First-principles data

Task: estimate the RPBE-D3//r2SCAN+rVV10 result for W(NtBu)2(NMe2)2 adsorbed on bare bixbyite Y2O3(111) (coverage 0.52 per nm², intact) (remark: not checked against measurements).
Answer: adsorption energy E_ads (negative = exothermic) -2.09 eV

Q: What does rev-vdW-DF2 give for the band of the C-H stretch of CH3 bonded to N (the highest in wavenumber of 3 such; 2 modes per cell) at the reacting site after the step N-H* + Hf(NMe2)4 → N-Hf(NMe2)3* + HNMe2 on amorphous Si₃N₄ with 4.3 NH₂/nm² and 4.3 NH/nm² (1.2 nm² cell) (remark: such values missed their lab check in r2SCAN+rVV10; one small patch, and a learned potential made the glass; the product may have lower forms)?
A: The mean harmonic wavenumber weighted by IR intensity is 2993 cm^-1.

Q: What does r2SCAN + T-matrix and Boltzmann transport give for the point defect Bᵢ in zinc-blende aluminum monophosphide [F-43m, #216] (charge +1, no free-carrier scattering) (remark: this method missed its lab check on dopants that give free carriers; the defect's scattering is probably a little low)?
A: The number density of defects degrading the 300 K lattice thermal conductivity by 10% is 4.6e+18 cm⁻³ and the number density of defects degrading the 300 K lattice thermal conductivity by 50% is 7.4e+19 cm⁻³.

Task: estimate the DFT-PBEsol result for the band of the rock of CH3 bonded to Si and W (mixed with the rock of CH3 bonded to Si; the higher in wavenumber of 2 such; one mode per cell) at the reacting site after the step SiMe3(NMe2) → SiMe3* + NMe2* on bare W(110) (1.1 nm² cell) (remark: such values missed their lab check in r2SCAN+rVV10; the product may have lower forms).
Answer: vibrational frequency in the harmonic approximation 823 cm^-1

Q: What does PBEsol on HSE06 geometries give for the point defect Hf_Al in AlN (aluminium nitride) (charge -1, spin 1, about Cs symmetry, nucleus: Hf with 5 N at 2.06 to 2.80 Å, part of the defect and with the most spin) (remark: hardly checked against measurements for such a metal; the ground state is unsure; the orbital term is left out, and may be large; the isotropic part lacks core polarization)?
A: The isotropic hyperfine coupling constant of ¹⁷⁷Hf is 84.7 MHz and the ¹⁷⁷Hf anisotropic hyperfine parameter b (A∥ = a + 2b) is 11.6 MHz.

Task: estimate the DD-r2SCAN result for Ca_Ga-P_N in GaN (gallium mononitride) (net spin 1 μB at charge +2 and 0 μB at charge +1, in a metastable form at charge +1) (remark: it has rearranged away from the named sites; one charge is never the lowest (negative U); such values missed their lab check).
Answer: full width at half maximum of the emission band at 0 K for electron capture at charge +2 0.41 eV

Task: estimate the HSE06 on r2SCAN geometries result for an O atom (bonded to 2 Ga at 1.79 to 1.87 Å) in amorphous oxide with a metal composition of In:Ga:Zn = 1:2:1 (defect-free, quenched sample 5) (remark: such values missed their lab check; a learned potential made the glass).
Answer: C_Q (e²qQ/h) of ¹⁷O -5.62 MHz

Task: estimate the DFT-HSE06 result for Alᵢ migration in zinc-blende ZnS (path: the lowest for long-range travel, charge +1) (remark: a rival form or path lies close; not checked against measurements).
Answer: ΔP_min, lowest principal value of the transition-state elastic dipole tensor less the orientational average of the ground-state one (P > 0 for expansion) -2.3 eV, middle eigenvalue of ΔP = P_saddle − ⟨P_ground state⟩, with ⟨ ⟩ the average over orientations (positive for lattice expansion) -0.4 eV and largest principal value of the saddle-point elastic dipole tensor relative to the orientationally averaged ground-state dipole tensor (positive for lattice expansion) 11.8 eV

Q: What does r2SCAN on r2SCAN+rVV10 geometries give for the reaction Si-N + H2 → Si-H + H-N of one molecule with one Si-N bond in Si₄O₅N₂ in the amorphous state (at one 1.8 Å bond picked for a low transition state, with the attacked Si bonded to 3 N and 1 O, and the leaving N to 3 Si at angles of 88° and 129° to the bond) (remark: barely checked against measurements; a learned potential made the glass; probably about 0.2 eV too low, to judge by coupled cluster on molecules)?
A: The E_TS (vs. free gas + empty glass) is 1.48 eV and the activation energy relative to the molecule's lowest-energy state next to the bond is 1.51 eV.

Task: estimate the DFT-HSE06 result for a Ga atom (bonded to 3 O at 1.86 to 1.89 Å and 1 N at 1.93 Å; bonded to the added N; 0.4 Å into the amorphous InGaZn4O7 from the interface) at an O vacancy with added N (charge +1; 0.2 Å into the amorphous HfO2 from the interface) in a stack of amorphous InGaZn₄O₇ capped with amorphous HfO₂ (remark: one small model of the interface).
Answer: gallium partial atomic charge (IAO scheme, ground state) 0.88 e

Q: What does PBE0-D3(BJ) on r2SCAN+rVV10 geometries give for the reaction P=O + H2 → P(H)-OH of one molecule with one P=O bond in Si₂₈B₆P₄O₇₅ glass (a borophosphosilicate with Si, B and P in the atomic proportions 14:3:2) (at one 1.45 Å bond picked for a low product, with the attacked P bonded to 4 O, and the double bond's O to 1 P) (remark: the same calculation in r2SCAN+rVV10 missed its lab check on reaction energies; the glass is a bond-switching model)?
A: The ΔE_r with respect to the isolated gas molecule and the empty glass host (exothermic if < 0) is 0.23 eV.

Task: estimate the DD-PBE0 on r2SCAN geometries result for interstitial In in amorphous Zr₂Al₂O₇ (Fermi level at mid-gap) (remark: not checked against measurements; a learned potential made the glass).
Answer: lowest-energy charge state 3 e

Q: What does DFT-r2SCAN give for Hf₀.₅Zr₀.₅O₂, o-phase, Pbca, antipolar (clamped to the polar phase's (011) plane at -2% biaxial strain, in its own lowest orientation, one quasi-random Hf16Zr16O64 cell) (remark: not checked against measurements)?
A: The shortest cell edge in the pseudocubic setting is 5.029 angstrom, the intermediate pseudocubic lattice constant is 5.070 angstrom and the longest pseudocubic lattice constant is 5.161 angstrom.

Q: What does RPBE//rev-vdW-DF2 give for CH3CH adsorbed on Al/Ru-terminated RuAl(110) (remark: the same calculation in rev-vdW-DF2 missed its lab check; some starts fell apart, so it may be short-lived)?
A: The ΔE_form (ref. CH₄(g) and H₂(g)) is 1.97 eV.

Task: estimate the DD-PBE0 on HSE06 geometries result for P on Si's site next to Sn on Si's site in alpha-quartz SiO2 [P3221] (charge 0, spin 1/2, about C1 symmetry, nucleus: Sn with 4 O at 1.96 to 2.17 Å, part of the defect and with the most spin) (remark: the isotropic part lacks core polarization).
Answer: Fermi contact term of the ¹¹⁹Sn hyperfine interaction -16271 MHz and anisotropic part (A∥ − a)/2 of the ¹¹⁹Sn hyperfine interaction -233 MHz

Q: What does ωB97M-V//ωB97X-D3(BJ) give for the gas-phase ion-pair formation e⁻ + Mg(SiMe3)Cl → MgCl⁻ + SiMe3⁺ + e⁻ (remark: not checked against measurements)?
A: The thermochemical threshold E_th(0 K) is 6.96 eV.